Simulation summary

Crystal; Case; Method; Remark; Zero phonon line (hole capture at charge -1) [eV]
aragonite-type SrCO3; substitutional fluorine impurity at the oxygen site, Wyckoff position 4c at (0.1, 0.25, 0.59); r2SCAN with HSE06 band edges; further charges may be stable; 3.47